DFT results

When IrNi$_{2}$ in I4/mmm is calculated with r2SCAN, the lattice constant a is 2.630 angstrom and the c lattice constant is 10.24 angstrom.
We ran r2SCAN on Co on the Zn site (Co$_{Zn}$) in chalcopyrite-type zinc germanium diphosphide (1 in 8) and found that its lattice constant a is 5.435 angstrom, its c lattice constant is 10.70 angstrom, its average distance from the dopant site to its 4 nearest neighbors is 2.282 angstrom and its relative change in volume per atom is -0.715 %.
When ordered Hg$_{0.125}$Zn$_{0.875}$S in Cm is calculated with r2SCAN, the lattice constant a is 26.21 angstrom, the unit-cell edge length b is 3.841 angstrom and the c lattice constant is 6.678 angstrom.
We ran r2SCAN on Rb$_{2}$LiRhH$_{6}$ in P-3m1 and found that its lattice constant a is 5.963 angstrom and its c lattice constant is 4.897 angstrom.
When Rh on the Fe site (Rh$_{Fe}$) (site 1 of 2) in hexagonal BaFeO$_{3}$ (1 in 6) is calculated with r2SCAN, the lattice constant a is 5.656 angstrom, the c lattice constant is 13.75 angstrom, the average distance from the dopant site to its 6 nearest neighbors is 2.041 angstrom and the relative change in volume per atom is 1.737 %.
We ran PBEsol on Ga$_{3}$Bi in P6$_{3}$/mmc and found that its lattice constant a is 6.577 angstrom, its c lattice constant is 4.647 angstrom, its calculated density is 7.979 g/cc, its average nearest-neighbor distance is 2.952 angstrom and its closest atom–atom distance is 2.901 angstrom.
When Ti substituting for Hf (site 1 of 3) in Hf5Fe4Al in P4/mmm (1 in 20) is calculated with PBEsol, the lattice constant a is 3.098 angstrom, the c lattice constant is 16.12 angstrom, the average distance from the dopant site to its 8 nearest neighbors is 2.639 angstrom and the relative change in volume per atom is -0.772 %.
We ran r2SCAN on Ca$_{8}$Mg$_{2}$Rh in C2/m and found that its lattice constant a is 19.03 angstrom, its unit-cell edge length b is 5.781 angstrom, its c lattice constant is 7.241 angstrom, its calculated density is 2.105 g/cc, its average nearest-neighbor distance is 3.111 angstrom and its cell angle beta (conventional cell) is 110.7 degrees.
We ran r2SCAN on Br substituting for Se in Hg2Zn2S3Se in Cm (1 in 4) and found that its lattice constant a is 15.11 angstrom, its unit-cell edge length b is 4.035 angstrom, its c lattice constant is 7.080 angstrom, its average distance from the dopant site to its 4 nearest neighbors is 2.813 angstrom and its relative change in volume per atom is 2.242 %.
We ran r2SCAN on MgCu$_{2}$In in P6$_{3}$/mmc and found that its lattice constant a is 4.386 angstrom and its c lattice constant is 7.905 angstrom.
We ran r2SCAN on Cl on the O site (Cl$_{O}$) in Sr$_{4}$IrO$_{6}$ in R-3c (8.33% Cl) and found that its lattice constant a is 9.897 angstrom, its c lattice constant is 12.21 angstrom, its mean nearest-neighbor distance d$_{NN}$ of the dopant site is 2.422 angstrom and its relative change in volume per atom is 4.839 %.
We ran PBEsol on Ag on the Cu site (Ag$_{Cu}$) (site 1 of 3) in CoCu$_{6}$ in R-3m (4.17% Ag) and found that its lattice constant a is 2.519 angstrom, its c lattice constant is 43.51 angstrom, its average distance from the dopant site to its 12 nearest neighbors is 2.561 angstrom and its relative change in volume per atom is 1.927 %.